FeOCl [P2/c], on the lattice of FeOBr
functional: LDA+U
net magnetic moment μ: 0.00 μB per atom

Rh2NiAl4 [R-3m], -3% biaxial strain in the (0001) plane
functional: r2SCAN
length of lattice vector a: 4.017 angstrom
c-axis length: 20.56 angstrom
theoretical density: 6.455 g/cc
avg. NN distance rNN: 2.466 angstrom
min. Al–1NN distance: 2.415 angstrom
d_max from Al to its first coordination shell: 2.993 angstrom